Computed values

Formula; Symmetry; System; Method; Remark; Defect–dislocation interaction energy, attraction counted as positive, Fermi energy 0.57 eV above the valence band edge [eV]; Defect–dislocation interaction energy, attraction counted as positive, Fermi energy 1.74 eV above the valence band edge [eV]
SiC; P63mc; Cr on Si's site at the C core of the Frank partial of vacancy type, 4H polytype, Burgers vector 1/4[0001], line along ⟨11-20⟩, fault plane (0001), lowest core structure found, one defect per 12.3 Å of line; r2SCAN meta-GGA; this method missed its lab check in Si; 1.55; 1.73